HSE06 ΔSCF on r²SCAN geometries gives an In atom (with a share of the trapped electrons; neighbours O at 2.08, 2.16, 2.35 and 2.42 Å; nearest metal Ga at 2.67 Å; 1.68 Å from the defect) at an O vacancy (charge 0; the missing O was bonded to 1 In and 1 Ga; nearest metals Ga at 1.6 Å, In at 1.7 Å, Ga at 2.8 Å, Zn at 3.0 Å and Ga at 3.7 Å) in amorphous mixed oxide of indium, gallium and zinc in the atomic proportions 1:4:1 (remark: not checked against measurements; a learned potential made the glass) an In 3d chemical shift in binding energy, referenced to the average of all In sites in the defect-free film of -0.31 eV. scalar-relativistic PBE0 gives an isolated pair of neutral C and Ge atoms (lowest electronic state found, classical scattering by the repulsive part of the potential, by centre-of-mass energy) (remark: not checked against measurements) a diffusion cross section at 100 eV of 2.15 Å², a diffusion cross section at 300 eV of 1.18 Å², a diffusion cross section at 1000 eV of 0.558 Å² and a diffusion cross section at 3000 eV of 0.234 Å². r²SCAN + Landauer transport predicts that H segregated to the Σ11 (113)[1-10] symmetric tilt GB in face-centred cubic Rh (interstitial, 2.78 solute atoms per nm²) (remark: this method missed its lab check on pure metals' clean boundaries) has an additional specific resistance due to the solute of 0.008 fΩ m², an areal resistance of 0.203 fΩ m², a mean electron reflectance of 32.4 % and a Landauer conductance per unit cross-sectional area of 1.597 ×10¹⁵ S/m². r²SCAN+rVV10 predicts that the reaction O-[C6H15Si]* + MoO2Cl2 → O-MoOCl2(O[C6H15Si])* at a full inhibitor layer of butyl(dimethylamino)dimethylsilane (bound by SiMe2(nBu)(NMe2) + H* → SiC6H15* + C2H7N; 2.1 per nm²) on amorphous SiO<sub>2</sub> with 4.1×10¹⁴ OH/cm² (1.45 nm² cell) (remark: one patch of a glass that a learned potential made; the slab has a lower form) has a shorter of the two Si-O distances involved in the reaction at the transition state of 2.05 angstrom, a d<sub>long</sub>(Si-O) of the reacting pairs at the TS of 2.12 angstrom and a Mo–O distance of the forming or breaking bond in the activated complex of 2.19 angstrom.